Computed values

[AM05] ordered Mg0.5Cd0.5Te (P1, triclinic), Ga_Cd defect (site 1 of 2), on 1 of 8 sublattice sites (remark: doubtful: the moment doesn't fit the electron count, so bands are partly filled on this k-mesh): total spin magnetic moment of the cell = 0.833 μ_B, largest atomic spin magnetic moment = 0.197 μ_B
[PBEsol] ordered BaSe0.25Te0.75 (Pmmm, orthorhombic), P_Te defect (site 2 of 2), on 1 of 12 sublattice sites: total spin magnetic moment of the cell = 1 μ_B, largest atomic spin magnetic moment = 0.520 μ_B